DFT results

crystal & space group & functional & net magnetic moment [μB/atom] \\
\hline
TlTaF6 & R-3 & r2SCAN & 0.0 \\